Relaxed structures from a DFT study of interstitial Cr at the Frank partial of vacancy type in Si (Fd-3m)

They can include metastable forms and reference structures, such as a clean host or a free molecule. Learned potentials proposed many of the starting structures, and made any amorphous part.

The defect in the dipole's cell (CrSi616, charge +1, net moment 5 μB), relaxed in r2SCAN:
617
Lattice="21.269 -20.057 -2.2998 19.0102 20.057 1.6686 0 0 15.3992" pbc="T T T"
Si 31.867 -7.059 -0.556
Si 34.045 -6.057 -0.589
Si 34.06 -3.663 -0.614
Si 29.582 -3.256 -0.603
Si 36.291 -2.791 -0.622
Si 23 -13.385 -0.361
Si 23.027 -11.034 -0.365
Si 29.717 -10.598 -0.447
Si 25.255 -10.166 -0.395
Si 25.282 -7.81 -0.394
Si 20.737 -7.296 -0.357
Si 27.474 -6.822 -0.434
Si 20.726 -4.99 -0.352
Si 27.481 -4.453 -0.416
Si 22.927 -4.214 -0.36
Si 18.593 -1.135 -0.365
Si 18.447 -17.277 -0.337
Si 20.719 -16.523 -0.346
Si 20.745 -14.173 -0.341
Si 16.193 -13.317 -0.303
Si 16.202 -10.954 -0.294
Si 18.484 -10.339 -0.329
Si 18.497 -8.02 -0.336
Si 14.02 -6.878 -0.293
Si 14.035 -4.544 -0.329
Si 16.341 -4.168 -0.343
Si 22.747 -1.934 -0.29
Si 11.762 -9.708 -0.193
Si 11.73 -7.321 -0.163
Si 24.858 -1.118 -0.21
Si 7.358 -6.048 -0.084
Si 24.809 1.15 -0.147
Si 7.393 -3.631 -0.043
Si 9.663 -2.884 -0.048
Si 2.824 -0.38 0.042
Si 7.314 0.441 0.129
Si 27.084 1.378 0.072
Si 9.549 -0.346 0.241
Si 30.791 0.24 1.092
Si 33.027 -0.453 1.197
Si 30.748 -3.909 1.341
Si 32.931 -2.887 1.312
Si 13.177 -1.366 1.276
Si 39.711 -0.379 1.304
Si 37.466 0.395 1.282
Si 30.727 -6.337 1.375
Si 15.455 -1.137 1.434
Si 30.632 2.973 1.376
Si 32.909 3.664 1.36
Si 32.927 6.085 1.41
Si 26.373 -13.256 1.537
Si 26.398 -10.88 1.526
Si 28.58 -9.884 1.485
Si 28.616 -7.496 1.482
Si 24.122 -7.141 1.539
Si 26.304 -3.871 1.536
Si 15.429 1.128 1.531
Si 28.54 7.391 1.512
Si 28.518 9.771 1.525
Si 21.867 -17.286 1.576
Si 24.124 -16.487 1.569
Si 17.323 -14.123 1.614
Si 24.145 -14.125 1.561
Si 19.6 -13.422 1.589
Si 19.624 -11.083 1.591
Si 21.878 -10.316 1.564
Si 15.111 -10.093 1.639
Si 21.895 -7.983 1.564
Si 15.107 -7.748 1.626
Si 17.397 -7.241 1.592
Si 17.417 -4.943 1.582
Si 24.115 -4.814 1.556
Si 19.635 -4.225 1.577
Si 12.966 -3.654 1.595
Si 19.604 -1.919 1.569
Si 21.747 -1.148 1.632
Si 17.536 1.95 1.606
Si 26.258 6.913 1.615
Si 21.8 10.361 1.649
Si 24.08 10.983 1.616
Si 24.095 13.345 1.624
Si 12.837 -10.641 1.712
Si 26.062 -1.583 1.718
Si 21.704 1.153 1.676
Si 17.357 4.229 1.679
Si 23.942 4.193 1.66
Si 12.775 4.422 1.739
Si 26.246 4.578 1.661
Si 19.556 5.008 1.67
Si 19.546 7.314 1.676
Si 14.993 7.807 1.714
Si 21.784 8.042 1.656
Si 15.026 10.166 1.715
Si 17.253 11.042 1.685
Si 17.284 13.394 1.682
Si 19.539 14.187 1.662
Si 19.568 16.537 1.668
Si 21.841 17.293 1.66
Si 8.413 -6.987 1.827
Si 10.658 -6.366 1.787
Si 10.662 -3.947 1.836
Si 23.849 1.922 1.779
Si 12.803 6.799 1.753
Si 10.569 10.594 1.768
Si 3.98 -3.55 1.91
Si 6.249 -2.8 1.899
Si 3.998 2.802 1.944
Si 10.694 3.147 1.932
Si 6.233 3.662 1.934
Si 6.243 6.056 1.909
Si 8.421 7.055 1.877
Si 6.198 -0.387 2.029
Si 27.678 0.113 2.047
Si 3.962 0.409 1.979
Si 10.566 0.682 2.223
Si 29.714 -0.697 2.956
Si 12.604 -0.118 3.144
Si 34.059 -3.662 3.245
Si 29.586 -3.161 3.248
Si 36.29 -2.791 3.23
Si 36.334 -0.397 3.198
Si 34.102 0.402 3.156
Si 31.868 -7.06 3.3
Si 34.044 -6.056 3.265
Si 34.037 2.817 3.275
Si 36.307 3.57 3.261
Si 29.612 3.992 3.343
Si 29.717 -10.598 3.404
Si 27.479 -6.802 3.418
Si 27.505 -4.426 3.435
Si 16.45 -1.9 3.379
Si 29.624 6.411 3.391
Si 31.871 7.026 3.351
Si 18.444 -17.277 3.512
Si 20.717 -16.522 3.503
Si 20.745 -14.172 3.509
Si 23 -13.383 3.489
Si 16.188 -13.321 3.547
Si 23.029 -11.031 3.485
Si 18.482 -10.341 3.521
Si 25.258 -10.16 3.456
Si 18.496 -8.023 3.514
Si 25.288 -7.802 3.456
Si 20.735 -7.298 3.493
Si 20.724 -4.992 3.499
Si 14.035 -4.546 3.521
Si 16.34 -4.169 3.506
Si 22.924 -4.216 3.491
Si 18.592 -1.136 3.484
Si 18.546 1.164 3.531
Si 14.22 1.584 3.45
Si 25.172 7.777 3.548
Si 25.171 10.122 3.533
Si 27.442 10.685 3.468
Si 16.2 -10.959 3.555
Si 14.019 -6.88 3.556
Si 22.748 -1.937 3.56
Si 24.856 -1.115 3.638
Si 20.689 1.937 3.593
Si 27.314 3.675 3.58
Si 13.974 3.869 3.639
Si 20.65 4.243 3.59
Si 16.162 4.821 3.614
Si 22.866 4.965 3.588
Si 16.159 7.148 3.631
Si 22.885 7.263 3.577
Si 18.385 7.996 3.606
Si 18.404 10.329 3.606
Si 13.885 10.884 3.646
Si 20.657 11.1 3.58
Si 13.915 13.26 3.636
Si 20.685 13.439 3.582
Si 16.14 14.135 3.611
Si 22.961 14.143 3.558
Si 16.164 16.499 3.604
Si 18.42 17.3 3.596
Si 11.76 -9.712 3.655
Si 11.729 -7.325 3.686
Si 24.836 1.151 3.727
Si 11.668 7.492 3.691
Si 11.706 9.881 3.687
Si 7.358 -6.047 3.767
Si 7.393 -3.631 3.807
Si 9.663 -2.883 3.802
Si 9.562 6.324 3.801
Si 2.824 -0.38 3.893
Si 0.578 0.394 3.869
Si 27.113 1.385 3.901
Si 7.368 2.877 3.863
Si 9.55 3.893 3.85
Si 7.314 0.441 3.98
Si 9.549 -0.346 4.091
Si 30.739 0.358 4.93
Si 32.972 -0.432 5.045
Si 13.177 -1.367 5.126
Si 37.466 0.396 5.135
Si 30.724 -6.325 5.222
Si 30.739 -3.894 5.177
Si 32.917 -2.87 5.16
Si 39.711 -0.379 5.156
Si 30.623 2.904 5.213
Si 32.89 3.655 5.213
Si 28.58 -9.88 5.335
Si 28.617 -7.491 5.33
Si 15.455 -1.138 5.283
Si 32.924 6.075 5.257
Si 28.551 7.36 5.34
Si 21.867 -17.286 5.425
Si 24.124 -16.487 5.418
Si 24.145 -14.124 5.41
Si 19.599 -13.422 5.438
Si 26.373 -13.255 5.387
Si 19.624 -11.083 5.44
Si 26.399 -10.879 5.375
Si 21.878 -10.315 5.414
Si 21.896 -7.983 5.413
Si 17.395 -7.242 5.442
Si 24.123 -7.138 5.389
Si 17.415 -4.945 5.432
Si 24.12 -4.811 5.405
Si 19.633 -4.227 5.427
Si 26.309 -3.861 5.382
Si 12.965 -3.655 5.444
Si 19.602 -1.921 5.418
Si 15.431 1.127 5.378
Si 28.522 9.748 5.369
Si 17.322 -14.124 5.463
Si 15.11 -10.095 5.488
Si 15.106 -7.75 5.475
Si 21.744 -1.149 5.48
Si 21.694 1.151 5.529
Si 17.539 1.95 5.452
Si 17.357 4.228 5.528
Si 23.943 4.188 5.512
Si 26.246 4.571 5.502
Si 19.557 5.007 5.519
Si 26.264 6.905 5.464
Si 19.547 7.313 5.525
Si 21.784 8.041 5.505
Si 21.8 10.36 5.499
Si 17.253 11.042 5.536
Si 24.08 10.982 5.466
Si 24.096 13.344 5.474
Si 17.284 13.395 5.533
Si 19.539 14.187 5.512
Si 19.568 16.538 5.519
Si 21.841 17.293 5.511
Si 12.836 -10.646 5.561
Si 10.658 -6.367 5.636
Si 26.068 -1.574 5.565
Si 23.835 1.917 5.628
Si 12.775 4.422 5.589
Si 12.803 6.799 5.604
Si 14.993 7.807 5.564
Si 15.026 10.166 5.565
Si 10.569 10.593 5.619
Si 8.414 -6.993 5.673
Si 10.662 -3.949 5.685
Si 6.249 -2.798 5.749
Si 8.421 7.055 5.728
Si 3.98 -3.55 5.76
Si 3.961 0.409 5.83
Si 3.998 2.802 5.793
Si 10.694 3.147 5.782
Si 6.233 3.662 5.785
Si 6.243 6.056 5.76
Si 6.198 -0.386 5.879
Si 27.684 0.128 5.878
Si 10.567 0.682 6.072
Si 29.721 -0.673 6.8
Si 36.322 -0.395 7.044
Si 12.605 -0.118 6.993
Si 34.084 0.403 6.996
Si 31.865 -7.054 7.145
Si 34.041 -6.049 7.112
Si 34.053 -3.653 7.089
Si 29.591 -3.141 7.091
Si 36.286 -2.789 7.079
Si 34.034 2.818 7.121
Si 36.304 3.569 7.111
Si 16.45 -1.901 7.229
Si 29.621 3.973 7.181
Si 29.625 6.395 7.234
Si 31.868 7.022 7.197
Si 23.001 -13.382 7.338
Si 23.03 -11.03 7.334
Si 29.717 -10.596 7.253
Si 25.259 -10.158 7.305
Si 25.29 -7.799 7.305
Si 20.735 -7.298 7.342
Si 27.481 -6.794 7.266
Si 20.725 -4.992 7.348
Si 27.51 -4.416 7.28
Si 22.925 -4.216 7.339
Si 18.591 -1.136 7.334
Si 14.223 1.584 7.299
Si 27.444 10.676 7.31
Si 18.445 -17.277 7.359
Si 20.718 -16.522 7.352
Si 20.745 -14.172 7.358
Si 16.188 -13.321 7.396
Si 16.2 -10.959 7.404
Si 18.482 -10.341 7.37
Si 18.496 -8.023 7.363
Si 14.018 -6.881 7.405
Si 14.034 -4.547 7.37
Si 16.339 -4.17 7.356
Si 22.748 -1.937 7.408
Si 18.538 1.163 7.382
Si 20.679 1.937 7.443
Si 27.319 3.675 7.425
Si 20.649 4.242 7.44
Si 22.866 4.963 7.435
Si 22.886 7.261 7.426
Si 25.174 7.774 7.393
Si 25.172 10.119 7.382
Si 20.657 11.1 7.429
Si 20.684 13.439 7.432
Si 22.96 14.143 7.407
Si 18.419 17.3 7.447
Si 11.76 -9.713 7.502
Si 11.729 -7.325 7.535
Si 24.854 -1.115 7.482
Si 13.974 3.869 7.488
Si 16.163 4.82 7.464
Si 16.16 7.147 7.48
Si 11.668 7.492 7.542
Si 18.385 7.996 7.455
Si 11.706 9.881 7.538
Si 18.404 10.328 7.455
Si 13.885 10.884 7.497
Si 13.914 13.26 7.487
Si 16.14 14.136 7.461
Si 16.163 16.499 7.455
Si 7.358 -6.047 7.613
Si 24.83 1.151 7.573
Si 7.393 -3.631 7.655
Si 9.663 -2.884 7.651
Si 2.824 -0.38 7.743
Si 0.578 0.394 7.72
Si 27.107 1.386 7.738
Si 7.369 2.877 7.713
Si 9.55 3.893 7.7
Si 9.562 6.324 7.651
Si 7.315 0.441 7.829
Si 9.549 -0.346 7.94
Si 30.734 0.362 8.786
Si 32.968 -0.428 8.896
Si 30.737 -3.889 9.02
Si 32.916 -2.867 9.01
Si 13.178 -1.366 8.976
Si 39.706 -0.379 9.004
Si 37.459 0.396 8.981
Si 30.723 -6.322 9.07
Si 15.455 -1.137 9.133
Si 30.622 2.906 9.065
Si 32.89 3.657 9.062
Si 32.924 6.076 9.104
Si 26.373 -13.255 9.236
Si 26.399 -10.878 9.224
Si 28.579 -9.88 9.183
Si 28.617 -7.49 9.178
Si 24.123 -7.138 9.237
Si 26.309 -3.862 9.228
Si 15.428 1.128 9.23
Si 28.55 7.36 9.179
Si 28.521 9.747 9.215
Si 21.867 -17.286 9.274
Si 24.124 -16.487 9.268
Si 17.323 -14.122 9.312
Si 24.145 -14.124 9.26
Si 19.6 -13.421 9.288
Si 19.625 -11.082 9.289
Si 21.879 -10.314 9.263
Si 15.11 -10.093 9.337
Si 21.897 -7.982 9.262
Si 15.106 -7.749 9.325
Si 17.396 -7.242 9.291
Si 17.415 -4.944 9.281
Si 24.12 -4.811 9.253
Si 19.633 -4.227 9.275
Si 12.965 -3.654 9.293
Si 19.603 -1.921 9.268
Si 21.745 -1.149 9.329
Si 17.536 1.95 9.304
Si 26.248 4.571 9.345
Si 26.264 6.905 9.312
Si 21.8 10.36 9.348
Si 24.081 10.982 9.314
Si 24.096 13.344 9.323
Si 12.836 -10.642 9.409
Si 26.063 -1.576 9.41
Si 21.688 1.151 9.377
Si 17.357 4.228 9.379
Si 23.944 4.188 9.359
Si 12.775 4.42 9.438
Si 19.557 5.007 9.369
Si 19.547 7.313 9.375
Si 14.993 7.806 9.413
Si 21.784 8.042 9.353
Si 15.026 10.165 9.415
Si 17.253 11.042 9.385
Si 17.284 13.394 9.382
Si 19.539 14.187 9.362
Si 19.568 16.537 9.369
Si 21.84 17.293 9.36
Si 8.413 -6.988 9.52
Si 10.658 -6.366 9.485
Si 10.662 -3.948 9.534
Si 23.828 1.919 9.471
Si 12.804 6.798 9.453
Si 10.568 10.598 9.468
Si 3.98 -3.551 9.609
Si 6.25 -2.8 9.598
Si 3.998 2.802 9.643
Si 10.694 3.146 9.632
Si 6.233 3.662 9.634
Si 6.243 6.056 9.609
Si 8.421 7.056 9.577
Si 6.199 -0.387 9.728
Si 27.675 0.129 9.715
Si 3.963 0.409 9.679
Si 10.567 0.681 9.922
Si 29.702 -0.681 10.646
Si 12.604 -0.118 10.844
Si 34.084 0.404 10.845
Si 34.053 -3.656 10.936
Si 29.586 -3.15 10.939
Si 36.286 -2.79 10.929
Si 36.321 -0.396 10.895
Si 31.868 -7.061 10.988
Si 34.042 -6.051 10.961
Si 34.041 2.82 10.965
Si 36.31 3.571 10.959
Si 29.609 3.991 11.018
Si 31.87 7.026 11.043
Si 29.717 -10.598 11.101
Si 27.48 -6.799 11.115
Si 27.508 -4.422 11.127
Si 16.451 -1.9 11.079
Si 29.623 6.409 11.078
Si 18.447 -17.277 11.209
Si 20.719 -16.522 11.202
Si 20.745 -14.172 11.208
Si 23.001 -13.382 11.188
Si 16.195 -13.314 11.246
Si 23.029 -11.031 11.184
Si 18.485 -10.338 11.22
Si 25.258 -10.159 11.155
Si 18.497 -8.02 11.213
Si 25.289 -7.8 11.154
Si 20.736 -7.298 11.192
Si 20.724 -4.991 11.197
Si 14.035 -4.545 11.22
Si 16.34 -4.169 11.206
Si 22.925 -4.217 11.186
Si 18.592 -1.135 11.183
Si 18.538 1.164 11.233
Si 14.221 1.583 11.15
Si 25.173 7.776 11.24
Si 25.172 10.121 11.231
Si 27.442 10.684 11.153
Si 16.203 -10.953 11.254
Si 14.019 -6.879 11.255
Si 22.746 -1.938 11.259
Si 24.854 -1.116 11.328
Si 20.679 1.938 11.293
Si 27.312 3.674 11.273
Si 13.974 3.869 11.339
Si 20.65 4.243 11.29
Si 16.162 4.82 11.314
Si 22.866 4.966 11.282
Si 16.16 7.147 11.33
Si 22.885 7.264 11.274
Si 18.385 7.996 11.305
Si 18.405 10.328 11.305
Si 13.885 10.885 11.345
Si 20.657 11.1 11.279
Si 13.913 13.262 11.333
Si 20.685 13.439 11.281
Si 16.139 14.136 11.31
Si 22.961 14.143 11.257
Si 16.161 16.5 11.303
Si 18.418 17.301 11.296
Si 11.761 -9.709 11.351
Si 11.73 -7.322 11.385
Si 24.818 1.149 11.415
Si 11.669 7.491 11.39
Si 11.707 9.88 11.384
Si 7.359 -6.048 11.463
Si 7.393 -3.631 11.506
Si 9.663 -2.884 11.501
Si 9.55 3.893 11.55
Si 9.562 6.323 11.5
Si 2.824 -0.38 11.591
Si 0.578 0.394 11.567
Si 27.092 1.384 11.575
Si 7.369 2.876 11.562
Si 7.314 0.441 11.679
Si 9.549 -0.347 11.79
Si 30.738 0.313 12.636
Si 13.178 -1.366 12.826
Si 32.983 -0.436 12.752
Si 37.466 0.396 12.827
Si 30.727 -6.338 12.915
Si 30.744 -3.911 12.858
Si 32.92 -2.876 12.862
Si 39.711 -0.38 12.852
Si 30.654 2.993 12.899
Si 32.927 3.673 12.914
Si 28.58 -9.885 13.032
Si 28.616 -7.497 13.025
Si 15.456 -1.137 12.983
Si 32.93 6.09 12.952
Si 28.539 7.386 13.012
Si 21.867 -17.286 13.125
Si 24.125 -16.488 13.118
Si 24.144 -14.125 13.11
Si 19.601 -13.421 13.138
Si 26.373 -13.256 13.086
Si 19.625 -11.082 13.14
Si 26.398 -10.881 13.074
Si 21.879 -10.315 13.113
Si 21.895 -7.982 13.112
Si 17.399 -7.239 13.141
Si 24.123 -7.14 13.087
Si 17.417 -4.942 13.131
Si 24.115 -4.812 13.102
Si 19.635 -4.224 13.126
Si 26.307 -3.871 13.075
Si 12.966 -3.654 13.144
Si 19.604 -1.919 13.118
Si 15.429 1.128 13.08
Si 28.518 9.767 13.061
Si 17.324 -14.121 13.163
Si 15.116 -10.087 13.188
Si 15.109 -7.743 13.175
Si 21.746 -1.147 13.179
Si 21.686 1.152 13.229
Si 17.537 1.95 13.155
Si 17.357 4.228 13.229
Si 23.943 4.198 13.21
Si 26.249 4.576 13.192
Si 19.556 5.007 13.218
Si 26.259 6.912 13.162
Si 19.547 7.314 13.225
Si 21.784 8.042 13.203
Si 21.8 10.36 13.198
Si 17.253 11.042 13.235
Si 24.081 10.983 13.164
Si 24.096 13.345 13.173
Si 17.284 13.394 13.231
Si 19.539 14.187 13.211
Si 19.568 16.537 13.217
Si 21.841 17.293 13.21
Si 12.841 -10.629 13.261
Si 10.658 -6.366 13.335
Si 26.048 -1.586 13.265
Si 23.825 1.928 13.311
Si 12.775 4.422 13.288
Si 12.803 6.799 13.302
Si 14.993 7.806 13.263
Si 15.026 10.166 13.264
Si 10.569 10.593 13.315
Si 8.413 -6.989 13.373
Si 10.662 -3.948 13.385
Si 6.249 -2.8 13.448
Si 8.421 7.055 13.426
Si 3.98 -3.55 13.459
Si 3.962 0.409 13.528
Si 3.998 2.802 13.492
Si 10.694 3.147 13.481
Si 6.233 3.662 13.484
Si 6.243 6.055 13.458
Si 6.198 -0.387 13.578
Si 27.675 0.118 13.55
Si 10.567 0.682 13.772
Si 29.73 -0.846 14.45
Si 36.335 -0.397 14.742
Si 12.604 -0.118 14.694
Si 34.102 0.403 14.691
Cr 29.514 1.647 14.766
Si 34.045 2.817 14.823
Si 36.313 3.571 14.811
Si 16.451 -1.899 14.929
Si 29.623 4.144 14.903
Si 29.615 6.52 14.941
Si 31.886 7.04 14.898
Si 14.221 1.584 15
Si 27.441 10.683 15.01
Si 18.54 1.165 15.084
Si 20.682 1.939 15.147
Si 27.314 3.698 15.127
Si 20.648 4.244 15.14
Si 22.865 4.967 15.135
Si 22.884 7.265 15.126
Si 25.172 7.779 15.093
Si 25.171 10.123 15.082
Si 20.657 11.1 15.129
Si 20.685 13.439 15.131
Si 22.961 14.143 15.107
Si 18.42 17.3 15.145
Si 13.974 3.869 15.188
Si 16.162 4.821 15.164
Si 16.159 7.147 15.18
Si 11.668 7.492 15.24
Si 18.385 7.996 15.155
Si 11.706 9.881 15.235
Si 18.404 10.329 15.155
Si 13.885 10.883 15.194
Si 13.915 13.259 15.182
Si 16.14 14.135 15.159
Si 16.163 16.499 15.152
Si 9.562 6.324 15.35
Si 0.578 0.394 15.418
Si 7.368 2.877 15.412
Si 9.549 3.893 15.4
